| Crystal | Space group | Method | Reflectivity for light of wavelength 450 nm [%] | Reflectivity for light of wavelength 550 nm [%] | Reflectivity for light of wavelength 633 nm [%] | Reflectivity for light of wavelength 650 nm [%] |
|---|---|---|---|---|---|---|
| orthorhombic ZrZn3 | Pmmn, No. 59 | DFT-r2SCAN | 38 | 43 | 50 | 51 |
| tetragonal Ti4N5 | I4/m, No. 87 | DFT-r2SCAN | 33 | 40 | 39 | 38 |
| hexagonal YPd3Ga2 | P63/mmc, No. 194 | DFT-r2SCAN | 38 | 41 | 55 | 58 |
| orthorhombic Ba3GeCl2 | Immm, No. 71 | r2SCAN+rVV10 | 25 | 24 | 25 | 26 |
| tetragonal Mg2Ni3IrSi4 | P-4m2, No. 115 | DFT-r2SCAN | 57 | 59 | 56 | 56 |
| tetragonal BaAgO2 | P4/mmm, No. 123 | DFT-r2SCAN | 13 | 23 | 44 | 46 |
| WFe4Pd | F-43m | DFT-r2SCAN | 54 | 57 | 61 | 61 |
| tetragonal NiPd4In5 | P4/mmm, No. 123 | DFT-r2SCAN | 43 | 44 | 45 | 47 |
| rhombohedral CaCu4Sb2 | R-3m, No. 166 | DFT-r2SCAN | 46 | 49 | 48 | 48 |
| Hf2FeSi2 | P4/mbm | DFT-r2SCAN | 44 | 47 | 49 | 49 |
| RuPtAl2 | Fm-3m | DFT-r2SCAN | 42 | 43 | 48 | 48 |
| orthorhombic Ru5RhAl6 | Cmmm, No. 65 | DFT-r2SCAN | 36 | 28 | 42 | 49 |
| orthorhombic Y2Ir2Ag | Immm, No. 71 | DFT-r2SCAN | 43 | 48 | 51 | 52 |
| hexagonal Y3Mg3PtAu2 | P-62m, No. 189 | DFT-r2SCAN | 56 | 63 | 60 | 60 |
| monoclinic TiMoS3 | P21/m, No. 11 | DFT-r2SCAN | 36 | 33 | 34 | 33 |
| Sc2Pt9In | P4/mmm | DFT-r2SCAN | 66 | 61 | 58 | 56 |